crystal & space group & system & theory & result \\
\hline
CdPb$_{4}$Se$_{2}$Te$_{3}$ & No. 160 & - & LDA & hole conductivity effective mass (directional harmonic mean) 0.194 m_0 \\
AlBa$_{3}$Pd$_{3}$Si$_{2}$Zn$_{3}$ & No. 8 & - & r2SCAN & bulk modulus K 54 GPa \\
AlGa$_{6}$La & No. 123 & - & optB88-vdW & volume 21.0 Å3/atom \\
Al$_{6}$AsP$_{3}$Sb$_{2}$ & No. 156 & +1% [0001] uniaxial strain & HSE06 & theoretical smallest direct gap 0.829 eV \\